First-principles data

## tBuCOOH adsorbed on hydroxylated α-Al2O3(0001), with 15.3 bridging OH per nm², coverage 0.73 per nm², intact
RPBE-D3//r2SCAN+rVV10 results
remark: not checked against measurements
adsorbate binding energy E$_{b}$ (more negative = stronger binding): -1.02 eV

## PH$_{3}$ adsorbed on the clean, buckled-dimer Si(100)-p(2×2) surface, 0.85 intact molecules per nm²
rev-vdW-DF2//r2SCAN+rVV10 results
remark: the same calculation in r2SCAN+rVV10 missed its lab check
adsorbate binding energy E$_{b}$ (more negative = stronger binding): -1.13 eV

## SiMe3(NHSiMe3) adsorbed on amorphous SiO2 with 4.1 Si-CH3 per nm², 0.69 intact molecules per nm²
rev-vdW-DF2//r2SCAN+rVV10 results
remark: not checked against measurements; one small patch, and a learned potential made the glass
adsorbate binding energy E$_{b}$ (more negative = stronger binding): -0.59 eV

## MoF$_{6}$ adsorbed on the hydroxylated monoclinic HfO$_{2}$ ($\bar{1}$11) surface (2.3 terminal OH/nm² and 2.3 bridging OH/nm²), 0.76 intact molecules per nm²
RPBE-D3//r2SCAN+rVV10 results
remark: not checked against measurements; partly dissociated, with a bond stretched by over 18%
adsorbate binding energy E$_{b}$ (more negative = stronger binding): -1.39 eV